DFT results

vdW-DF2 run on monoclinic ordered Hg0.5Zn0.5S0.5Se0.5 in Pm, No. 6, (010) facet, 18.1 Å thick film (remark: doubtful: it includes the strain energy of another functional's geometry) finished: surface energy per unit area = 0.22 J/m2
r2SCAN meta-GGA run on tetragonal Ni3Si (trinickel silicide) in I4/mmm, No. 139, (100) facet, 8.7 Å thick film finished: surface energy per unit area = 2.39 J/m2
r2SCAN meta-GGA run on tetragonal ordered In0.6Ga0.4Te0.6Se0.4 in I4/mmm, No. 139, (100) facet, 6.2 Å thick film finished: surface energy per unit area = 0.33 J/m2
r2SCAN meta-GGA run on tetragonal MoIr in P4/mmm, No. 123, (110) facet, 7.7 Å thick film finished: surface energy per unit area = 3.36 J/m2
r2SCAN meta-GGA run on tetragonal LaRhNP in P4/nmm, No. 129, (100) facet, 7.8 Å thick film finished: surface energy per unit area = 1.47 J/m2
PET-MAD-S 1.6 (machine-learned potential) run on Ag3Cu7 in P4/mmm, (110) surface, 6.0 Å film finished: surface energy per unit area = 1.39 J/m2
HSEsol run on orthorhombic Rh3Ni in Pmmm, No. 47, (110) facet, 4.3 Å thick film (remark: doubtful: it includes the strain energy of another functional's geometry) finished: surface energy per unit area = 1.72 J/m2
r2SCAN meta-GGA run on tetragonal CaLa2Pt2 in P4/mbm, No. 127, (101) facet, 14.4 Å thick film finished: surface energy per unit area = 1.03 J/m2
optB88-vdW run on tetragonal CaLaYAg in P4mm, No. 99, (110) facet, 10.2 Å thick film (remark: doubtful: it includes the strain energy of another functional's geometry) finished: surface energy per unit area = 0.83 J/m2
DFT (PBEsol) run on Mg6Pt2Ag in P-3m1, (10-10) surface, 4.0 Å film finished: surface energy per unit area = 0.98 J/m2
DFT-LDA run on tetragonal ZrTiSi in I4/mmm, No. 139, (001) facet, 7.3 Å thick film (remark: doubtful: it includes the strain energy of another functional's geometry) finished: surface energy per unit area = 1.96 J/m2
r2SCAN meta-GGA run on AgAsS in Pnma, (001) surface, 11.8 Å film finished: surface energy per unit area = 0.81 J/m2